Simulation summary

## gaseous GeHF3⁻, doublet, anion of: trifluorogermane
ωB97X-D3(BJ) results
zero-point energy: 0.349 eV
lowest harmonic vibrational frequency: 158 cm-1
highest vibrational frequency in the harmonic approximation: 1979 cm-1

## dried a-SiO2 slab with a free OH coverage of 1.4 nm⁻² and strained Si exposed at the surface, C atom (in C3H9Si; bonded to 3 H and Si; one of 3 alike) of the adsorbed product of the step O-H* + SiMe3(NMe2) → O-SiMe3* + HNMe2, at a coverage of 0.69/nm²
PBEsol ΔSCF on r2SCAN+rVV10 geometries results
remark: not checked against measurements; one small patch, and a learned potential made the glass; the surface is metastable, as it has a lower form; the product may have lower forms
XPS chemical shift of C 1s with respect to C bonded to 3 H and one Si in gaseous (dimethylamino)trimethylsilane: -0.13 eV

## monoclinic hafnium(IV) oxide, F substituting for O neighboring N substituting for O (F_{O}–N_{O}), charge +1, spin 1/2, on the O site with 3 Hf at a mean 2.08 Å and the O site with 3 Hf at a mean 2.08 Å, about C1 symmetry, nucleus: O with 3 Hf at 2.04 to 2.14 Å, 2.87 Å from the atom with the most spin
DD-PBE0 on HSE06 geometries results
remark: this charge is never the stable one
isotropic ¹⁷O HFCC: -7.20 MHz
axial component of the ¹⁷O hyperfine tensor, (A∥ − A_iso)/2: -4.77 MHz
CQ(¹⁷O): -0.69 MHz
site spin magnetisation (Voronoi-cell integration): 0.028 electrons

## single gas-phase pair of neutral Mg and Rb atoms, zero of energy at infinitely separated atoms, lowest electronic state obtained
scalar-relativistic Hartree-Fock results
remark: not checked against measurements
interaction energy ΔE_int at 1.8 Å: 8.610 eV
interaction energy ΔE_int at 2 Å: 5.548 eV
interaction energy ΔE_int at 2.2 Å: 3.793 eV
interaction energy ΔE_int at 2.4 Å: 2.679 eV
interaction energy ΔE_int at 2.6 Å: 1.874 eV
interaction energy ΔE_int at 2.8 Å: 1.270 eV

## low-density non-crystalline InGaZnO4 (mass density 4.75 g/cm³), O atom (bonded to 1 In, 1 Ga and 1 Zn; to 2 In and 1 Zn without the defect; 3.87 Å from the defect) at interstitial H (charge -1; as a hydroxyl; nearest metals Ga at 2.5 Å, Zn at 2.5 Å, Ga at 2.9 Å, Zn at 2.9 Å and Zn at 3.2 Å)
LAK on r2SCAN geometries results
remark: such values missed their lab check; a learned potential made the glass; metals trap two of the electrons, and in HSE06 such forms are almost never as stable as charge +1; includes a lasting rearrangement of the glass
electric quadrupole coupling constant C_Q of the O-17 nucleus: 4.72 MHz

## hcp Ru(11-20) with one adsorbed Ta atom per cell, 80 Å² surface cell
PBEsol + Boltzmann transport results
remark: the same calculation in r2SCAN missed its lab check
1 - p (0 for a specular surface): 0.758
dρ/d(1/t) per surface in the thick-film limit, averaged over transport directions: 5.86 μΩ cm nm
Δρ·d per surface, thick-film limit, I ∥ [0001]: 3.22 μΩ cm nm
Δρ·d per surface, thick-film limit, I ∥ [1-100]: 8.51 μΩ cm nm
diffuse scattering cross section per defect: 11.2 Å²
added resistivity × thickness versus the clean surface, scaled to one defect per nm²: 0.87 μΩ cm nm

## gaseous GaBr3(C2H4), name: tribromo(ethylene)gallium
ωB97M-V//ωB97X-D3(BJ) results
remark: not checked against measurements; an electronic state is unsure
vertical electron affinity: 0.24 eV

## aqueous [Pb(C5H7O2)(H2O)3]⁺, roughly square pyramidal, singlet, ligand bound by 2 carbonyl O; ligand, in any protonation state: acetylacetonate
B3LYP-D4/C-PCM with no outer waters results
shortest bond length from Pb to the ligand's carbonyl O: 2.355 Å
longest bond length from Pb to the ligand's carbonyl O: 2.368 Å
minimum Pb–O(H2O) bond distance: 2.627 Å
d_max(Pb–OH2): 2.840 Å

## diamond cubic elemental silicon (Fd-3m), Te on a lattice site (Te_{Si}), net magnetization 0 μB (q = +2), 1 μB (q = +1)
HSE results
remark: such values missed their lab check
structural relaxation energy of the q = +2 state from the atomic positions of the q = +1 state: 0.03 eV
Huang–Rhys factor in charge state +2, starting from the geometry of charge state +1: 0.73
effective phonon energy ħΩ in charge state +2, along the +2/+1 configuration coordinate: 38 meV
structural relaxation energy of the q = +1 state from the atomic positions of the q = +2 state: 0.03 eV
Huang–Rhys factor in charge state +1, starting from the geometry of charge state +2: 0.71
effective phonon energy ħΩ in charge state +1, along the +2/+1 configuration coordinate: 37 meV

## gadolinium-doped wurtzite AlN (16.7% of cation sites), (0001) film, in-plane biaxial strain -2%, a single quasi-random Al40Gd8N48 configuration
LDA results
remark: not checked against measurements
a-axis length: 3.144 Å
c lattice parameter: 5.144 Å

## thermal ALD of Al3Ti on Al-terminated Al3Ti(110) from Ti(N(CH3)2)2Cl2, then Al(CH3)2Cl, then H2, doses: 10 Pa for 2 s then 100 Pa for 10 s then 100 Pa for 10 s, with 5 s purges
a mean-field microkinetic model on rev-vdW-DF2 (worse than guessing on published processes) results
remark: this model missed its lab check; growth from the precursor alone may be false; the model has no sink for the precursor's carbon, so any that stays limits growth; saturation is unsure, as dense layers rebuild the surface; no growth of Al3Ti, with solid C favoured; that may be false, as this functional puts deposition too far uphill; the precursor alone deposits more if its residues can form a compound
net Al deposition per ALD cycle at 400 °C: 0.00 atoms/nm²
net Ti deposition per ALD cycle at 400 °C: 0.00 atoms/nm²

## single gas-phase pair of neutral Li and Cd atoms, zero of energy at infinitely separated atoms, lowest electronic state obtained
scalar-relativistic Hartree-Fock results
remark: not checked against measurements
interaction energy ΔE_int at 0.1 Å: 9665.4 eV
interaction energy ΔE_int at 0.125 Å: 6659.5 eV
interaction energy ΔE_int at 0.15 Å: 4838.2 eV
interaction energy ΔE_int at 0.2 Å: 2868.4 eV
interaction energy ΔE_int at 0.25 Å: 1857.3 eV
interaction energy ΔE_int at 0.3 Å: 1242.2 eV

## gas-phase reaction Co(iPr-amd)2 + HF → CoF(iPr-amd) + HiPr-amd, iPr-amd: N,N'-diisopropylacetamidinato
ωB97M-V//PBE0-D3(BJ) results
remark: not checked against measurements; the saddle lies below the separated products; the reactants first form a complex; the barrier from the reactants' complex may be much higher
ΔH‡ (298 K), one step, relative to separated reactants: -43.3 kJ/mol
Δ‡G (one step, 298 K, 1 bar, from separated reactants): 5 kJ/mol
Δ‡G (one step, 500 K, 1 bar, from separated reactants): 38 kJ/mol
Δ‡G (one step, 700 K, 1 bar, from separated reactants): 71 kJ/mol

## bare Mo(110), reaction Mo(NtBu)2(NMe2)2 → Mo(NtBu)2(NMe2)* + NMe2* (Mo(NtBu)2(NMe2)2 = bis(tert-butylimido)bis(dimethylamido)molybdenum) at a full inhibitor layer of butanal (bound by butanal → C4H7O* + ½ H2; 5.9 per nm²), 1.54 nm² cell, gas at 10 Pa
transition-state theory on rev-vdW-DF2//r2SCAN+rVV10 results
remark: not checked against measurements; a structure isn't fully relaxed; from a constrained structure, not a true saddle; with estimated vibrations
Arrhenius activation energy of the reaction from the adsorbed state at 250 °C: 5.20 eV
log10 k_fwd (k_fwd in s⁻¹, adsorbed reactant) at 250 °C: -41.6
log10 of the reaction probability at 250 °C: -56.5

## carbon (Fd-3m), shear displacement of 1/6[11-2] across the (111) slip plane, glide-set plane
HSE06 on r2SCAN geometries results
remark: not checked against measurements
unstable stacking-fault energy, relaxed only along the normal: 6284 mJ/m²
generalized stacking fault energy (GSFE) at the end of the slip path, relaxed only normal to the fault plane: 315 mJ/m²

## bulk ScF3 (Pm-3m), etch reaction ScF3(s) + 3 H(Me2amd)(g) → Sc(Me2amd)3(g) + 3 HF(g) (Me2amd = N,N'-dimethylacetamidinate)
RPBE//r2SCAN+rVV10 results
remark: only r2SCAN+rVV10 has a lab check's verdict
total reaction energy per atom removed: 4.31 eV